| crystal | case | theory | remark | desorption energy [eV] |
|---|---|---|---|---|
| 2×1-reconstructed 3C-SiC(001) surface, otherwise fully H-terminated | reaction SiH3* → SiH3(g) (desorption of a radical) at a surface Si atom, a neighbouring Si bears H, 1.52 nm² cell | RPBE//r2SCAN+rVV10 | not checked against measurements | 2.47 |
| otherwise clean InAs(110) | reaction Ga(CH3)2* → GaCH3* + CH3(g) (desorption of a radical) at a surface As atom, 1.57 nm² cell | rev-vdW-DF2//r2SCAN+rVV10 | not checked against measurements; includes a rearrangement of the surface | 2.78 |
| hydrogen-terminated AlN(000-1) surface | reaction H* → H(g) (desorption of a radical) at a surface N atom, H on three top atoms in four, 1.00 nm² cell | HSE06-D3(BJ)//r2SCAN+rVV10 | not checked against measurements | 4.85 |
| otherwise clean AlAs(001)-c(4×4)β | reaction Cl* → Cl(g) (desorption of a radical) at a surface As atom, a neighbouring As bears nothing, the dimer is the middle one of its block, 1.28 nm² cell | HSE06-D3(BJ)//r2SCAN+rVV10 | not checked against measurements; includes a rearrangement of the surface; the surface rearranged as it relaxed | 1.92 |